First-principles data

F_O in a-InGaZnO4, host O site with Ga/Zn/In/In neighbours originally at 1.90/2.13/2.18/2.25 Å, EF at CB minimum, w.r.t. ½F2 and ½O2 by DFT-r2SCAN (remark: a learned potential made the glass; not checked against measurements; one site in one model) → formation energy (charge +1) -0.98 eV
Mo(OH) on Mo(111) by r²SCAN+rVV10//rev-vdW-DF2 (remark: the same calculation in rev-vdW-DF2 missed its lab check) → formation energy (against Mo(s), H2O(g) and H2(g)) -1.54 eV
HCO adsorbed on Ir(111) precovered with 1.9 (MeCp) per nm², 1.61 nm² cell by r²SCAN+rVV10//rev-vdW-DF2 (remark: the same calculation in rev-vdW-DF2 missed its lab check on clean surfaces) → formation energy (against CH4(g), H2O(g) and H2(g)) 1.30 eV
atomic Rh adsorbed on Rh(211) precovered with 7.5 O per nm², 1.07 nm² cell by optB88-vdW//rev-vdW-DF2 (remark: the same calculation in rev-vdW-DF2 missed its lab check on clean surfaces) → formation energy (against Rh(s)) 0.64 eV, change in adsorption energy from the clean surface (positive if weaker) 0.26 eV
CC(O)O on Ru(10-15) by r²SCAN+rVV10//rev-vdW-DF2 (remark: the same calculation in rev-vdW-DF2 missed its lab check) → formation energy (against CH4(g), H2O(g) and H2(g)) 1.94 eV
SiHCl adsorbed on Si-terminated MnP-type RhSi(011) (axes b < a < c) by optB88-vdW//rev-vdW-DF2 (remark: the same calculation in rev-vdW-DF2 missed its lab check) → formation energy (against SiH4(g), HCl(g) and H2(g)) -1.90 eV
Mo2N(001) slab (β phase, Mo/N termination) with (CH3)3CNH adsorbed by optB88-vdW//rev-vdW-DF2 (remark: the same calculation in rev-vdW-DF2 missed its lab check) → formation energy (against CH4(g), NH3(g) and H2(g)) 1.15 eV
Mo(PF3)4 on Si-terminated hexagonal MoSi2(10-11) by RPBE//rev-vdW-DF2 (remark: the same calculation in rev-vdW-DF2 missed its lab check) → formation energy (against Mo(s), HF(g), PH3(g) and H2(g)) -4.68 eV
SiCl2SiCl3 adsorbed on Si-terminated TiSi(210) (axes b < c < a) by RPBE//rev-vdW-DF2 (remark: the same calculation in rev-vdW-DF2 missed its lab check) → formation energy (against HCl(g), SiH4(g) and H2(g)) -3.92 eV
F_O in amorphous In-Ga-Zn-O (In:Ga:Zn = 2:1:1), EF = EC, relative to ½F2 and ½O2, O site with neighbors Ga (1.86 Å), Ga (1.88 Å), Zn (2.10 Å) and In (2.14 Å) in the pristine host by DFT-HSE06 (remark: a learned potential made the glass; not checked against measurements; one site in one model; in a larger cell the conduction band may take its electrons; includes a lasting rearrangement of the glass) → formation energy (charge -1) 2.91 eV
F_O in amorphous In-Ga-Zn-O (In:Ga:Zn = 4:1:1), site average, EF at the conduction-band edge, referenced to ½F2 and ½O2 by DFT-HSE06 (remark: a learned potential made the glass; not checked against measurements; the sites that gave a value needn't be typical; some sites trap no further electrons; some of its traps are shallow in r2SCAN, and may ionise in a larger cell) → formation energy (charge -1) 1.18 eV
amorphous indium zinc oxide (In:Zn = 1:1 in atomic ratio) with interstitial oxygen, at a site where it rests at charge 0 as a peroxide ion, with O bonded to Zn at 2.08 Å, In at 2.18 Å, and O bonded to Zn at 1.96 Å, In at 2.19 Å, Zn at 2.36 Å, Fermi level at the conduction band minimum, against ½O2 by HSE06 (relaxed in HSE06) (remark: a learned potential made the glass; not checked against measurements, and a related check on crystals missed; one site in one model) → formation energy (charge 0) 1.01 eV, formation energy (charge -1) 0.69 eV, formation energy (charge -2) -0.39 eV